LDA gives cubic CoV (Pm-3m) a D(E) averaged from about 0.2 eV below to about 0.2 eV above EF of 1.476 states/eV per atom, a mean carrier speed at the Fermi energy of 2.449 10⁵ m/s, a spin polarisation near the Fermi level of 28.85 %, a maximum atom-resolved spin moment of 1.054 μB, a magnetocrystalline anisotropy energy (MAE, easy axis positive) of 0.000 meV per atom and an E_MCA/V (easy axis positive) of 0.000 MJ/m³.
SCAN predicts that Ca2MgNi4Al3 (P-4m2) has a D(E) averaged from about 0.2 eV below to about 0.2 eV above EF of 0.553 states/eV per atom.
LDA gives orthorhombic Cu2GeS3 (Imm2) (2.5 GPa) a D(E) averaged from about 0.2 eV below to about 0.2 eV above EF of 0.077 states/eV per atom.
vdW-DF-cx gives Hf3SSeTe4 (P3m1) (+1.6% biaxial strain in the (0001) plane) a D(E) averaged from about 0.2 eV below to about 0.2 eV above EF of 0.166 states/eV per atom.
r2SCAN gives hexagonal PdNiSrSi (P-6m2) a D(E) averaged from about 0.2 eV below to about 0.2 eV above EF of 0.521 states/eV per atom and an E − E(R3m) of -1.05 meV per atom.
LDA predicts that B20 CrGe (P213) has a D(E) averaged from about 0.2 eV below to about 0.2 eV above EF of 0.942 states/eV per atom, a spin polarisation near the Fermi level of 34.63 % and a maximum atom-resolved spin moment of 0.891 μB.
TASK predicts that tetragonal OsRb3S4 (I4/mmm) has a D(E) averaged from about 0.2 eV below to about 0.2 eV above EF of 0.588 states/eV per atom, a spin polarisation near the Fermi level of 88.63 % and a maximum atom-resolved spin moment of 0.932 μB.
r2SCAN predicts that orthorhombic Sc4Sb3Se (Pmm2) has a D(E) averaged from about 0.2 eV below to about 0.2 eV above EF of 0.400 states/eV per atom.
LDA gives orthorhombic Ni2Ir3Fe (Cmmm) a D(E) averaged from about 0.2 eV below to about 0.2 eV above EF of 1.218 states/eV per atom, a spin polarisation near the Fermi level of 0.84 % and a maximum atom-resolved spin moment of 2.312 μB.
PBEsol gives Co3Mo2Al (P4/mmm) (on the lattice of Ti3Mo2Al) a D(E) averaged from about 0.2 eV below to about 0.2 eV above EF of 1.107 states/eV per atom, a spin polarisation near the Fermi level of -33.22 % and a maximum atom-resolved spin moment of 1.510 μB.
LDA predicts that orthorhombic WNbO4 (Cmmm) has a D(E) averaged from about 0.2 eV below to about 0.2 eV above EF of 0.484 states/eV per atom.
HSE06 predicts that tetragonal In2Sc6CN (P4/mmm) has a D(E) averaged from about 0.2 eV below to about 0.2 eV above EF of 0.285 states/eV per atom.
PBEsol predicts that tetragonal SnNiIr2 (P4/mmm) has a D(E) averaged from about 0.2 eV below to about 0.2 eV above EF of 0.870 states/eV per atom, a mean carrier speed at the Fermi energy of 3.221 10⁵ m/s, a modulus of rigidity (Hill average) of 108.2 GPa, a Young's modulus E in the Hill approximation of 284.4 GPa, an elastic stiffness c11 of 382.3 GPa and an elastic stiffness c12 of 171.7 GPa.
rev-vdW-DF2 gives rhombohedral InB4P3Sb2 (R3m) (at the lattice parameters of InB4P3As2) a D(E) averaged from about 0.2 eV below to about 0.2 eV above EF of 0.195 states/eV per atom.
r2SCAN+rVV10 gives tetragonal Ni2TaAl (P4/mmm) a D(E) averaged from about 0.2 eV below to about 0.2 eV above EF of 0.630 states/eV per atom and a mean carrier speed at the Fermi energy of 5.091 10⁵ m/s.
vdW-DF3-opt2 gives orthorhombic In4NAs3 (Pmm2) (+1.5% (001) biaxial strain) a D(E) averaged from about 0.2 eV below to about 0.2 eV above EF of 0.043 states/eV per atom.